At the PET-OMAD-S (machine-learned potential) level, Hf3ZrIr4As4 (P-43m) shows a GH of 48.48 GPa, a VRH-averaged elastic modulus E of 130.9 GPa, a highest zone-center phonon frequency of the computed cell of 232.8 cm-1, an alloy formation enthalpy from the F-43m parent compounds ZrIrAs and HfIrAs of -1.005 meV atom⁻¹, a ν_VRH of 0.350 and a polycrystalline longitudinal sound velocity of 4.105 km s⁻¹.

At the MACE-MPA-0 (machine-learned potential) level, VHf2WC4 (No. 47) shows a GH of 184.6 GPa, a VRH-averaged elastic modulus E of 459.2 GPa, a ν_VRH of 0.244, a polycrystalline longitudinal sound velocity of 6.758 km s⁻¹, a transverse sound velocity vt of the polycrystalline aggregate of 3.934 km s⁻¹ and a Debye characteristic temperature from elastic data of 581.9 K.

At the GGA-PBEsol level, Cd4SSeTe2 (No. 156) shows a GH of 14.30 GPa, a VRH-averaged elastic modulus E of 38.95 GPa, a stiffness matrix element C11 of 66.78 GPa, a stiffness matrix element C12 of 38.84 GPa, a stiffness matrix element C13 of 33.79 GPa and a stiffness matrix element C33 of 75.28 GPa.

According to SG4, Na4BaBi2 (R-3m) has a GH of 13.45 GPa, a VRH-averaged elastic modulus E of 33.28 GPa, a stiffness matrix element C11 of 46.41 GPa, a stiffness matrix element C12 of 11.80 GPa, a stiffness matrix element C13 of 11.08 GPa and a stiffness matrix element C33 of 32.06 GPa.

At the PET-OMAD-S (machine-learned potential) level, Sr4MgTe5 (No. 166) shows a GH of 20.72 GPa, a VRH-averaged elastic modulus E of 52.31 GPa, a stiffness matrix element C11 of 60.76 GPa, a stiffness matrix element C12 of 22.63 GPa, a stiffness matrix element C13 of 26.08 GPa and a stiffness matrix element C33 of 58.76 GPa.

According to SevenNet-0 (machine-learned potential), BaIrF6 (No. 166) has a GH of 11.97 GPa, a VRH-averaged elastic modulus E of 33.09 GPa, a stiffness matrix element C11 of 57.42 GPa, a stiffness matrix element C12 of 43.69 GPa, a stiffness matrix element C13 of 31.86 GPa and a stiffness matrix element C33 of 93.66 GPa.

At the GGA-PBEsol level, Cs2H2S (No. 15) shows a GH of 7.37 GPa, a VRH-averaged elastic modulus E of 19.24 GPa, a ν_VRH of 0.306, a polycrystalline longitudinal sound velocity of 2.607 km s⁻¹ and a transverse sound velocity vt of the polycrystalline aggregate of 1.379 km s⁻¹.

At the PET-MAD-S 1.6 (machine-learned potential) level, YAgSSe (P21) shows a GH of 29.79 GPa, a VRH-averaged elastic modulus E of 77.06 GPa, a ν_VRH of 0.293, a polycrystalline longitudinal sound velocity of 4.302 km s⁻¹, a transverse sound velocity vt of the polycrystalline aggregate of 2.326 km s⁻¹ and a Debye characteristic temperature from elastic data of 271.0 K.

At the GGA-PBEsol level, MgSnN2 (No. 122) shows a GH of 59.24 GPa, a VRH-averaged elastic modulus E of 154.1 GPa, a stiffness matrix element C11 of 167.1 GPa, a stiffness matrix element C12 of 103.8 GPa and a stiffness matrix element C13 of 111.6 GPa.

According to PET-MAD-S 1.6 (machine-learned potential), HgGa4P4Se (No. 160) has a GH of 40.38 GPa, a VRH-averaged elastic modulus E of 102.0 GPa, a stiffness matrix element C11 of 129.3 GPa, a stiffness matrix element C12 of 41.25 GPa, a stiffness matrix element C13 of 35.91 GPa and a stiffness matrix element C33 of 161.7 GPa.

According to GGA-PBEsol, NaAg2ScCl6 (R-3) has a GH of 10.52 GPa, a VRH-averaged elastic modulus E of 28.25 GPa, a stiffness matrix element C11 of 42.72 GPa, a stiffness matrix element C12 of 22.65 GPa, a stiffness matrix element C13 of 23.53 GPa and a stiffness matrix element C33 of 45.38 GPa.

At the GGA-PBEsol level, BaSO3 (No. 11) shows a GH of 28.48 GPa, a VRH-averaged elastic modulus E of 72.91 GPa, a ν_VRH of 0.280, a polycrystalline longitudinal sound velocity of 4.532 km s⁻¹ and a transverse sound velocity vt of the polycrystalline aggregate of 2.506 km s⁻¹.

According to PET-OMAD-S (machine-learned potential), Zr2Pd4HgAu (No. 65) has a GH of 64.46 GPa, a VRH-averaged elastic modulus E of 170.8 GPa, a highest zone-center phonon frequency of the computed cell of 204.9 cm-1, an alloy formation enthalpy from the I4/mmm parent compounds ZrPd2Au and ZrPd2Hg of 4.024 meV atom⁻¹, a ν_VRH of 0.325 and a polycrystalline longitudinal sound velocity of 4.451 km s⁻¹.

According to PET-MAD-S 1.6 (machine-learned potential), ZnTiN2 (No. 122) has a GH of 59.34 GPa, a VRH-averaged elastic modulus E of 159.0 GPa, a stiffness matrix element C11 of 204.5 GPa, a stiffness matrix element C12 of 137.6 GPa, a stiffness matrix element C13 of 144.4 GPa and a stiffness matrix element C33 of 233.2 GPa.

According to MACE-MPA-0 (machine-learned potential), Cu2CdGeSeTe3 (Cm) has a GH of 16.53 GPa, a VRH-averaged elastic modulus E of 44.09 GPa, a ν_VRH of 0.333, a polycrystalline longitudinal sound velocity of 3.415 km s⁻¹, a transverse sound velocity vt of the polycrystalline aggregate of 1.707 km s⁻¹ and a Debye characteristic temperature from elastic data of 187.1 K.

At the PET-OMAD-S (machine-learned potential) level, ZrTi4HfN6 (No. 156) shows a GH of 148.5 GPa, a VRH-averaged elastic modulus E of 372.8 GPa, a stiffness matrix element C11 of 435.7 GPa, a stiffness matrix element C12 of 131.8 GPa, a stiffness matrix element C13 of 187.1 GPa and a stiffness matrix element C33 of 401.4 GPa.